Computed values

When an O atom (bonded to 2 In and 2 Zn; 2.65 Å from the defect) at an O vacancy (charge +2; the missing O was bonded to 1 In and 3 Zn; nearest metals Zn at 1.7 Å, Zn at 1.9 Å, Zn at 2.5 Å, In at 2.7 Å and Zn at 3.3 Å) in amorphous indium zinc oxide with an atomic In:Zn ratio of 1:5 is calculated with HSE06 on r2SCAN geometries (remark: such values missed their lab check; a learned potential made the glass; includes a lasting rearrangement of the glass), the C_Q(¹⁷O) is 1.88 MHz.

When a pair made of Li at the Al position and O at the N position (LiAl–ON) in aluminum nitride AlN (charge 0, spin 1/2, about Cs symmetry, nucleus: N with 4 Al at 1.89 to 1.91 Å, 2.89 Å from the atom with the most spin, mean of 2 alike) is calculated with HSE06, the atomic p spin population ρ_p (PAW sphere) is 0.033 electrons.

When an orthorhombic (Pca2_1) ZrO2(111) ferroelectric capacitor with Ru(0001) electrodes at zero bias (6 cation planes thick, hcp Ru strained to fit the film, abrupt single-domain model, polarization counted from cubic fluorite, with 1/2 F added for each outermost cation at its top interface, polarized away from the top interface) is calculated with r2SCAN+rVV10 (remark: not checked against measurements), the zero-field surface-normal polarization of the local structure at mid-thickness (cubic fluorite taken as P = 0) is 33.9 μC cm⁻², the electric displacement at the centre of the film is 34.6 μC cm⁻², the out-of-plane strain at the film center relative to bulk with the same in-plane lattice parameters is -0.1 % and the average out-of-plane polar cation–anion displacement in the bulk is 0.17 angstrom.

When an O atom (bonded to 1 In and 3 Ga; 3.01 Å from the defect) at an O vacancy holding one H (charge -1; as H on metal; the missing O was bonded to 2 In and 1 Ga; nearest metals Ga at 1.6 Å, In at 2.4 Å, In at 2.5 Å, Ga at 3.2 Å and Ga at 3.4 Å) in amorphous In-Ga oxide (In:Ga = 1:2) is calculated with r²SCAN (remark: such values missed their lab check; a learned potential made the glass; metals trap two of the electrons, and in HSE06 such forms are almost never as stable as charge +1; includes a lasting rearrangement of the glass), the C_Q(¹⁷O) is 3.73 MHz and the η_Q is 0.54.

We ran HSE06 on Fe on Ga's site next to Mg on Ga's site in wurtzite GaN [P63mc] (charge -1, spin 5/2, about Cs symmetry, nucleus: Fe with 4 N at 1.92 to 1.98 Å, part of the defect and with the most spin) and found that its Voronoi atomic spin population ρ is 4.120 electrons, its net s-electron spin within the atom's projector augmented-wave sphere is 0.017 electrons, its atomic p spin population ρ_p (PAW sphere) is 0.090 electrons and its N_d↑ − N_d↓ in the atom's PAW sphere is 3.922 electrons.

When the (243) face of cubic Ni [Fm-3m, no. 225] (unreconstructed, vicinal to (111)) is calculated with PBEsol (remark: not checked against measurements), the γ_surf is 2.64 J m-2. Measurements on Ni (Fm-3m) find a mean surface energy of 2.28 J/m².

When the reaction Rh(MeCp)(chd)(g) + 12 HCOOH(g) → Rh(s) + C6H6(g) + 18 CO(g) + 21/2 H2(g) + 6 H2O(g) (chd: 1,3-cyclohexadiene) is calculated with CCSD(T) with measured sublimation enthalpies, the change in enthalpy on reaction, ΔH, at 298 K is 9.66 eV.

When an In atom (bonded to 6 O at 2.06 to 2.56 Å) in amorphous In-Ga-Zn-O (In:Ga:Zn = 2:1:2) (defect-free, quenched sample 7) is calculated with r²SCAN (remark: such values missed their lab check, which had only other elements; a learned potential made the glass), the ¹¹⁵In NQCC (C_Q) is 232 MHz and the η_Q is 0.66.

When Ti migration by the vacancy mechanism in NbB2 [P6/mmm] (on Nb's site, paired with a vacancy of Nb) is calculated with PBEsol on r2SCAN geometries (remark: not checked against measurements), the solute–vacancy binding energy (positive = attractive) is 0.00 eV.

When the reaction Zr(OH)* + 3 F* → ZrF3(OH)(g) at the added Zr atom (originally bonded to 6 F) on β-ZrF4(100) with one extra ZrF4 unit (1.54 nm² cell) is calculated with r2SCAN+rVV10 (remark: not checked against measurements), the E_des(etch product) is 2.34 eV.

We ran r2SCAN+rVV10 + harmonic transition-state theory on rescaled rev-vdW-DF2 geometries and vibrations on out-diffusion of sulfur at the (100) face of copper (1.7 S atoms/nm², from its most stable site 2.15 to 4.3 Å deep to that on the surface) (remark: not checked against measurements; the saddle leads to a state with a displaced host atom) and found that its log₁₀(k/s⁻¹) at 200 °C is 11.6, its log₁₀(k/s⁻¹) at 300 °C is 11.8 and its log₁₀(k/s⁻¹) at 400 °C is 12.0.

We ran binary-encounter-Bethe (BEB) theory on G0W0 levels//ωB97X-D3(BJ) on gaseous Fe(iPr-amd)2 (name: bis(N,N'-diisopropylacetamidinato)iron) (remark: not checked against measurements) and found that its Maxwellian-averaged ionization rate coefficient at an electron temperature of 2 eV is 2.2e-15 m³/s, its Maxwellian-averaged ionization rate coefficient at an electron temperature of 3 eV is 1.4e-14 m³/s, its Maxwellian-averaged ionization rate coefficient at an electron temperature of 5 eV is 8.4e-14 m³/s and its Maxwellian-averaged ionization rate coefficient at an electron temperature of 10 eV is 4.2e-13 m³/s.

When the (111) surface of Pt3Ti [Pm-3m] (L12 structure, 15.8 Å slab, relaxed in the 1×1 cell, cut between atomic planes 2.26 Å apart, with Pt and Ti outermost on both sides, for the outermost Pt atom) is calculated with r²SCAN, the z − z_bulk (z along the outward surface normal) is 0.01 angstrom, the in-plane displacement from the bulk position is 0.03 angstrom, the partial charge from Bader analysis is -0.60 e and the shortest platinum-titanium distance is 2.582 angstrom.

When a pair made of substitutional Ga and Fe at an interstitial site (Ga_Si–Fe_i) in Si (net spin 4 μB at charge +1 and 3 μB at charge 0) is calculated with DD-r2SCAN + one-dimensional multiphonon theory with HSE06 coupling (remark: the carrier changes its orbital on the way; from an extrapolated curve; other routes probably dominate; such values missed their lab check badly, and real capture can be far faster), the direct nonradiative multiphonon hole capture cross section at T = 300 K, initial charge state 0 is 4.1e-17 cm².

We ran HSE06 on a pair made of Hf at the Ge position and H at an interstitial site (Hf_Ge–H_i) in alpha-quartz GeO2 [P3_121, no. 152] (charge 0, spin 1/2, about C1 symmetry, nucleus: H with 1 O at 0.98 Å, part of the defect, 2.73 Å from the atom with the most spin) (remark: this charge is never the stable one) and found that its ¹H HFC A_xx (principal value of smallest magnitude) is 3.40 MHz, its median-magnitude eigenvalue of A(¹H) is 13.4 MHz and its ¹H principal hyperfine coupling constant (largest in magnitude) is 33.2 MHz.

We ran r²SCAN on a Zn atom (bonded to 4 O; 3.45 Å from the defect) at an O vacancy holding one H (charge -1; as H on metal; the missing O was bonded to 2 Ga and 1 Zn; nearest metals Ga at 1.7 Å, Zn at 1.9 Å, Ga at 2.5 Å, Zn at 3.2 Å and Ga at 3.3 Å) in amorphous In-Ga-Zn-O (In:Ga:Zn = 1:3:6) (remark: such values missed their lab check; a learned potential made the glass; it may ionize in a larger cell; metals trap two of the electrons, and in HSE06 such forms are almost never as stable as charge +1) and found that its electric quadrupole interaction constant C_Q(⁶⁷Zn) is 13.1 MHz and its η_Q is 0.29.

We ran r2SCAN+rVV10 on r2SCAN geometries on an Ir atom dissolved interstitially in amorphous SiBCN with 8% H content (charge -1, Fermi level at mid-gap, mean over cells' lowest sites) (remark: not checked against measurements; the glass is a bond-switching model; the guest binds to a flaw of the glass in some cells; the glass settled further in some cells) and found that its solution energy relative to bulk Ir is -0.14 eV and its insertion energy relative to an isolated Ir atom is -7.72 eV.

We ran HSE06 ΔSCF on r2SCAN+rVV10 geometries on a surface Zr atom (bonded to 6 O, and to S of the adsorbate; 1.1 Å below the adsorbate-free surface's top heavy atom) beside intact adsorbed MeSH on clean m-ZrO2(-111) (coverage 0.75 per nm²) (remark: its lab check passed, but had no case like this; its calibration, in a metal, may not carry over; at best metastable, as a reacted form is lower; less sure for a transition metal in a compound) and found that its binding energy E_b of the zirconium 3d5/2 level with respect to the vacuum level of the surface without adsorbates (calibrated to one measured line) is 186.85 eV.

When a shorted capacitor of tetragonal (P4mm) BaTiO3 (001) on SrO-ended SrRuO3(001) and under Au(001) (17 cation planes thick, ending in TiO2, cubic perovskite SrRuO3 and fcc Au strained to fit the film, abrupt single-domain model, polarized away from the top interface) is calculated with PBEsol on r2SCAN+rVV10 geometries (remark: not checked against measurements; sensitive to the k-mesh; a band edge is near the Fermi level in r2SCAN+rVV10, so carriers may spill into the film), the out-of-plane E-field in the film (negative if depolarizing) is -0.3 MV/cm.

When the etch step (*O)SiCl3 + Cl2(g) → *OCl + SiCl4(g) (Cl2 breaking the last Si-O back bond; once the site has reacted with 2 HCl) on amorphous SiO2 surface with a coverage of 4.1 OH/nm² (at the Si that starts bonded to O at 1.61, Cl at 2.01, Cl at 2.03 and Cl at 2.04 Å, whose 1.61 Å bond breaks, 1.45 nm² cell) is calculated with HSE06-D3(BJ)//r2SCAN+rVV10 with a CCSD(T) cluster correction (remark: not checked against measurements; one patch of a glass that a learned potential made; one site of one small amorphous model; the surface is metastable, as it has a lower form), the pre-reaction adsorption energy (negative = favorable) is -0.23 eV, the ΔE_rxn with reactants and products at infinite separation is 1.57 eV, the reaction energy from separated reactants to adsorbed products is 1.16 eV and the desorption energy of the gas-phase product is 0.41 eV.

When substitutional O (OGe) in Ge (charge -1, 1 unpaired electron, O relaxed off the site, like an interstitial beside a vacancy) is calculated with HSE06 (partly with r2SCAN force constants) + T-matrix (remark: not checked against measurements; leaves out scattering by the defect's spin or reorientation; from a small supercell, whose images affect the defect strongly; rough, as an atom is too loosely held to be harmonic), the lowest resonance frequency of phonon scattering from scattering phase shifts, sharp and broad resonances alike is 1.5 THz.

We ran r²SCAN on diffusion of interstitial Si in cubic ZnS (path: the lowest for long-range travel, charge 0) (remark: a rival form or path lies close; not checked against measurements) and found that its ΔV_m (> 0 if the migration barrier rises under compression) is -2.1 Å^3, its strain derivative of the migration barrier for biaxial strain in the (001) plane (tensile positive), minimum over orientations is -1 meV/%, its strain derivative of the migration barrier for biaxial strain in the (001) plane (tensile positive), maximum over orientations is 28 meV/%, its min. dE_m/dε over orientations (uniaxial stress ∥ [110], tensile ε > 0) is -38 meV/% and its highest change in migration barrier per unit tensile strain over all orientations, uniaxial stress along [110] is 66 meV/%.

We ran r2SCAN with a full core hole on an O atom (neighbours Ga at 1.83 Å (which has 4 O), Ga at 1.92 Å (4 O), Ga at 1.96 Å (3 O); 3.3 Å from the defect) at an O vacancy (charge 0; the missing O was bonded to 3 In and 1 Ga; nearest metals Ga at 1.6 Å, In at 2.1 Å, In at 2.6 Å, In at 2.6 Å and Ga at 3.6 Å) in amorphous indium gallium oxide with an atomic In:Ga ratio of 1:1 (1 eV broadening, energy scale calibrated to ZnO's measured peak) (remark: not checked against measurements; a learned potential made the glass) and found that its O K-edge absorption intensity at the top of peak 1 of 2 (as a cross section) is 1.26 Mb and its maximum cross-section σ_max of O K-edge absorption peak 2 of 2 is 0.98 Mb.

We ran HSE06 on a pair made of O at the C position and the Si vacancy (OC–VSi) in 3C-SiC (in its lowest form at each charge) (remark: the spin is unsure; not checked against measurements) and found that its ε(+1/0) − E_VBM at ΔV/V = -1.5% (hydrostatic) is 1.106 eV, its ε(+1/0) − E_VBM at ΔV/V = +1.5% (hydrostatic) is 1.171 eV, its thermodynamic transition level +1/0 above the valence band edge for -2% biaxial strain on (001), in the most stable defect orientation is 1.018 eV, its thermodynamic transition level +1/0 above the valence band edge for +2% biaxial strain on (001), in the most stable defect orientation is 1.068 eV, its (+1/0) charge transition level above the VBM at -1% strain under uniaxial stress along [110], most favorable defect orientation is 1.064 eV and its (+1/0) charge transition level above the VBM at +1% strain under uniaxial stress along [110], most favorable defect orientation is 1.114 eV.